First-principles data

Pd14Ru2OTe16 (Amm2), NSP calculation; r²SCAN; atomic volume 21.3 A^3/atom